Simulation summary

r2SCAN run on BaSr2Au2 (P2_1/m) finished: plasma frequency = 2.61 eV, rms Fermi velocity = 3.88 ×10⁵ m/s, resistivity times mean free path = 30.5 ×10⁻¹⁶ Ω m², lowest plasma frequency = 2.22 eV, highest plasma frequency = 2.90 eV, resistivity times mean free path along best axis = 25.6 ×10⁻¹⁶ Ω m²
r2SCAN run on ordered Ba2.5Ca0.5Mg2 (P4/mmm) finished: plasma frequency = 2.87 eV, rms Fermi velocity = 4.09 ×10⁵ m/s, resistivity times mean free path = 25.4 ×10⁻¹⁶ Ω m², lowest plasma frequency = 2.13 eV, highest plasma frequency = 3.18 eV, resistivity times mean free path along best axis = 20.4 ×10⁻¹⁶ Ω m²
r2SCAN run on SrIr2Al5 (Immm) finished: plasma frequency = 4.66 eV, rms Fermi velocity = 6.20 ×10⁵ m/s, resistivity times mean free path = 14.4 ×10⁻¹⁶ Ω m², lowest plasma frequency = 4.05 eV, highest plasma frequency = 5.61 eV, resistivity times mean free path along best axis = 10.2 ×10⁻¹⁶ Ω m²
r2SCAN run on VMn (Pm-3m) finished: plasma frequency = 4.74 eV, rms Fermi velocity = 4.14 ×10⁵ m/s, resistivity times mean free path = 10.3 ×10⁻¹⁶ Ω m², spin polarisation of current = 43 %
r²SCAN+rVV10 run on KBeTiTe3 (P2_1/m) finished: plasma frequency = 0.43 eV, rms Fermi velocity = 1.30 ×10⁵ m/s, resistivity times mean free path = 400 ×10⁻¹⁶ Ω m², lowest plasma frequency = 0.15 eV, highest plasma frequency = 0.68 eV, resistivity times mean free path along best axis = 192 ×10⁻¹⁶ Ω m²
r2SCAN run on Y5Mg2Ni2 (Cmce) finished: plasma frequency = 2.22 eV, rms Fermi velocity = 2.57 ×10⁵ m/s, resistivity times mean free path = 27.2 ×10⁻¹⁶ Ω m², lowest plasma frequency = 1.79 eV, highest plasma frequency = 2.43 eV, resistivity times mean free path along best axis = 23.1 ×10⁻¹⁶ Ω m²
r²SCAN+rVV10 run on La2FeCo (R3m) finished: plasma frequency = 2.94 eV, rms Fermi velocity = 3.68 ×10⁵ m/s, resistivity times mean free path = 21.8 ×10⁻¹⁶ Ω m², lowest plasma frequency = 2.48 eV, highest plasma frequency = 3.14 eV, resistivity times mean free path along best axis = 19.4 ×10⁻¹⁶ Ω m²
r2SCAN run on CeMg (P4/mmm) finished: plasma frequency = 2.86 eV, rms Fermi velocity = 3.08 ×10⁵ m/s, resistivity times mean free path = 20.1 ×10⁻¹⁶ Ω m², lowest plasma frequency = 2.76 eV, highest plasma frequency = 3.05 eV, resistivity times mean free path along best axis = 19.9 ×10⁻¹⁶ Ω m²
r2SCAN run on ScNi2Zn (Fm-3m) finished: plasma frequency = 6.14 eV, rms Fermi velocity = 5.37 ×10⁵ m/s, resistivity times mean free path = 7.25 ×10⁻¹⁶ Ω m²
r²SCAN+rVV10 run on Rb2MnSe3 (Cmcm) finished: plasma frequency = 0.90 eV, rms Fermi velocity = 3.21 ×10⁵ m/s, resistivity times mean free path = 222 ×10⁻¹⁶ Ω m², lowest plasma frequency = 0.11 eV, highest plasma frequency = 1.52 eV, resistivity times mean free path along best axis = 80.3 ×10⁻¹⁶ Ω m²
r2SCAN run on Pt3As2 (Ibam) finished: plasma frequency = 3.62 eV, rms Fermi velocity = 5.65 ×10⁵ m/s, resistivity times mean free path = 22.8 ×10⁻¹⁶ Ω m², lowest plasma frequency = 3.29 eV, highest plasma frequency = 3.83 eV, resistivity times mean free path along best axis = 19.6 ×10⁻¹⁶ Ω m²
r2SCAN run on Ni3Pb2Se2 shandite finished: plasma frequency = 2.29 eV, rms Fermi velocity = 2.84 ×10⁵ m/s, resistivity times mean free path = 32.6 ×10⁻¹⁶ Ω m², lowest plasma frequency = 2.06 eV, highest plasma frequency = 2.40 eV, resistivity times mean free path along best axis = 30.3 ×10⁻¹⁶ Ω m²
r2SCAN run on Zr5SiSb3 (P6_3/mcm) finished: plasma frequency = 2.52 eV, rms Fermi velocity = 3.48 ×10⁵ m/s, resistivity times mean free path = 29.7 ×10⁻¹⁶ Ω m², lowest plasma frequency = 2.23 eV, highest plasma frequency = 3.02 eV, resistivity times mean free path along best axis = 21.8 ×10⁻¹⁶ Ω m²
r2SCAN run on Sc2Nb4In3C3 (C2/c) finished: plasma frequency = 2.27 eV, rms Fermi velocity = 2.68 ×10⁵ m/s, resistivity times mean free path = 27.9 ×10⁻¹⁶ Ω m², lowest plasma frequency = 1.81 eV, highest plasma frequency = 2.54 eV, resistivity times mean free path along best axis = 22.9 ×10⁻¹⁶ Ω m²
r2SCAN run on V6GaAl5 (Immm) finished: plasma frequency = 3.00 eV, rms Fermi velocity = 3.76 ×10⁵ m/s, resistivity times mean free path = 21.9 ×10⁻¹⁶ Ω m², lowest plasma frequency = 2.46 eV, highest plasma frequency = 3.60 eV, resistivity times mean free path along best axis = 15.9 ×10⁻¹⁶ Ω m²
r2SCAN run on HfCu6Si2 (P4/mmm) finished: plasma frequency = 5.25 eV, rms Fermi velocity = 6.25 ×10⁵ m/s, resistivity times mean free path = 12.0 ×10⁻¹⁶ Ω m², lowest plasma frequency = 5.00 eV, highest plasma frequency = 5.72 eV, resistivity times mean free path along best axis = 10.7 ×10⁻¹⁶ Ω m²
r2SCAN run on Ta2V3Cu (P6_3/mmc) finished: plasma frequency = 2.89 eV, rms Fermi velocity = 2.51 ×10⁵ m/s, resistivity times mean free path = 15.6 ×10⁻¹⁶ Ω m², lowest plasma frequency = 2.80 eV, highest plasma frequency = 3.05 eV, resistivity times mean free path along best axis = 14.2 ×10⁻¹⁶ Ω m²
r2SCAN run on Nb6GeSb (Pm-3) finished: plasma frequency = 2.97 eV, rms Fermi velocity = 2.04 ×10⁵ m/s, resistivity times mean free path = 13.8 ×10⁻¹⁶ Ω m²
r2SCAN run on Mg2IrP (Amm2) finished: plasma frequency = 4.68 eV, rms Fermi velocity = 6.12 ×10⁵ m/s, resistivity times mean free path = 15.5 ×10⁻¹⁶ Ω m², lowest plasma frequency = 3.94 eV, highest plasma frequency = 5.70 eV, resistivity times mean free path along best axis = 11.7 ×10⁻¹⁶ Ω m²
r²SCAN+rVV10 run on Y5Sb4Te (Immm) finished: plasma frequency = 3.09 eV, rms Fermi velocity = 7.19 ×10⁵ m/s, resistivity times mean free path = 38.4 ×10⁻¹⁶ Ω m², lowest plasma frequency = 2.84 eV, highest plasma frequency = 3.36 eV, resistivity times mean free path along best axis = 32.3 ×10⁻¹⁶ Ω m²
r2SCAN run on Ca2Ni3PdP4 (P-4m2) finished: plasma frequency = 3.71 eV, rms Fermi velocity = 3.69 ×10⁵ m/s, resistivity times mean free path = 15.4 ×10⁻¹⁶ Ω m², lowest plasma frequency = 2.90 eV, highest plasma frequency = 4.05 eV, resistivity times mean free path along best axis = 13.2 ×10⁻¹⁶ Ω m²
r2SCAN run on La12Rh6Sn (Im-3) finished: plasma frequency = 2.05 eV, rms Fermi velocity = 2.69 ×10⁵ m/s, resistivity times mean free path = 33.1 ×10⁻¹⁶ Ω m²
r2SCAN run on Mg16TaAl12 (R3m) finished: plasma frequency = 2.96 eV, rms Fermi velocity = 4.03 ×10⁵ m/s, resistivity times mean free path = 26.0 ×10⁻¹⁶ Ω m², lowest plasma frequency = 2.91 eV, highest plasma frequency = 2.98 eV, resistivity times mean free path along best axis = 24.9 ×10⁻¹⁶ Ω m²
r2SCAN run on Hf2Pd9Sn (P4/mmm) finished: plasma frequency = 2.28 eV, rms Fermi velocity = 4.25 ×10⁵ m/s, resistivity times mean free path = 44.9 ×10⁻¹⁶ Ω m², lowest plasma frequency = 1.38 eV, highest plasma frequency = 2.62 eV, resistivity times mean free path along best axis = 35.0 ×10⁻¹⁶ Ω m²